Simulation summary

When AgPdAuO4 [Imma, #74] is calculated with DFT (r2SCAN), the average Bader charge of Ag is 0.77 e, the average Bader charge of Pd is 1.48 e, the average Bader charge of Au is 1.16 e and the average Bader charge of O is -0.85 e.

We ran DFT (r2SCAN) on Ca2Cu3Si [Cm] and found that its average Bader charge of Ca is 1.35 e, its average Bader charge of Cu is -0.63 e and its average Bader charge of Si is -0.82 e.

We ran r2SCAN+rVV10 on C24H12B2N4S4 [P-1, #2] and found that its average Bader charge of C is 0.15 e, its average Bader charge of H is 0.09 e, its average Bader charge of B is 1.16 e, its average Bader charge of N is -1.23 e and its average Bader charge of S is -0.50 e.

We ran r2SCAN+rVV10 on La2Te2S [Ibam, #72] and found that its average Bader charge of La is 1.82 e, its average Bader charge of Te is -1.20 e and its average Bader charge of S is -1.24 e.

When TiCu2Zn [Fm-3m, #225] is calculated with DFT (r2SCAN), the average Bader charge of Ti is 1.38 e, the average Bader charge of Cu is -0.64 e and the average Bader charge of Zn is -0.09 e.

When YPd3Ag2 [Cmmm] is calculated with DFT (r2SCAN), the average Bader charge of Y is 1.74 e, the average Bader charge of Pd is -0.51 e and the average Bader charge of Ag is -0.10 e.

We ran r2SCAN+rVV10 on PdSiTe4 [C2/m] and found that its average Bader charge of Pd is -0.14 e, its average Bader charge of Si is 0.75 e and its average Bader charge of Te is -0.15 e.

When Hf2RhPt [Cmcm] is calculated with DFT (r2SCAN), the average Bader charge of Hf is 1.78 e, the average Bader charge of Rh is -1.40 e and the average Bader charge of Pt is -2.17 e.

When La4Ni2Al5 [P2/m, #10] is calculated with DFT (r2SCAN), the average Bader charge of La is 1.19 e, the average Bader charge of Ni is -1.12 e and the average Bader charge of Al is -0.51 e.

We ran DFT (r2SCAN) on Ca4Ag5Au2 [P2/m, #10] and found that its average Bader charge of Ca is 1.41 e, its average Bader charge of Ag is -0.66 e and its average Bader charge of Au is -1.16 e.

We ran DFT (r2SCAN) on SrIrInSn [R3m, #160] and found that its average Bader charge of Sr is 1.38 e, its average Bader charge of Ir is -1.48 e, its average Bader charge of In is 0.05 e and its average Bader charge of Sn is 0.05 e.

When Ag4InGa [Cmcm, #63] is calculated with DFT (r2SCAN), the average Bader charge of Ag is -0.11 e, the average Bader charge of In is 0.39 e and the average Bader charge of Ga is 0.07 e.

When K3NiPd2O6 [C2/m, #12] is calculated with r2SCAN+U, the average Bader charge of K is 0.82 e, the average Bader charge of Ni is 1.28 e, the average Bader charge of Pd is 1.29 e and the average Bader charge of O is -1.05 e.

When Y3Pt2Au [P4/mmm, #123] is calculated with DFT (r2SCAN), the average Bader charge of Y is 1.75 e, the average Bader charge of Pt is -1.84 e and the average Bader charge of Au is -1.57 e.

We ran r2SCAN+rVV10 on C15H13N3O2 [Pc, #7] and found that its average Bader charge of C is 0.07 e, its average Bader charge of H is 0.11 e, its average Bader charge of O is -0.54 e and its average Bader charge of N is -0.46 e.

We ran DFT (r2SCAN) on BaSrInGa [Amm2, #38] and found that its average Bader charge of Ba is 1.11 e, its average Bader charge of Sr is 1.30 e, its average Bader charge of In is -1.16 e and its average Bader charge of Ga is -1.26 e.

When FrAgMgS2 [Cmme, #67] is calculated with r2SCAN+rVV10, the average Bader charge of Fr is 0.83 e, the average Bader charge of Ag is 0.23 e, the average Bader charge of Mg is 1.66 e and the average Bader charge of S is -1.36 e.

We ran r2SCAN+rVV10 on Ba2OSe [I-42d, #122] and found that its average Bader charge of Ba is 1.44 e, its average Bader charge of O is -1.45 e and its average Bader charge of Se is -1.43 e.

When KCaHF2 [P4/mmm, #123] is calculated with DFT (r2SCAN), the average Bader charge of K is 0.88 e, the average Bader charge of Ca is 1.60 e, the average Bader charge of H is -0.75 e and the average Bader charge of F is -0.86 e.

When SrBiSb [P21/m] is calculated with r2SCAN+rVV10, the average Bader charge of Sr is 1.37 e, the average Bader charge of Bi is -0.53 e and the average Bader charge of Sb is -0.84 e.

We ran r2SCAN+rVV10 on RbTlS [P3m1, #156] and found that its average Bader charge of Rb is 0.76 e, its average Bader charge of Tl is 0.34 e and its average Bader charge of S is -1.10 e.

When Au2GaBi [R-3m, #166] is calculated with DFT (r2SCAN), the average Bader charge of Au is -0.64 e, the average Bader charge of Ga is 0.65 e and the average Bader charge of Bi is 0.63 e.

We ran r2SCAN+rVV10 on CsPdHCl6 [P-1, #2] and found that its average Bader charge of Cs is 0.89 e, its average Bader charge of Pd is 1.05 e, its average Bader charge of H is 0.43 e and its average Bader charge of Cl is -0.39 e.

When C14 Laves phase LuRu2 is calculated with DFT (r2SCAN), the average Bader charge of Lu is 1.57 e and the average Bader charge of Ru is -0.78 e.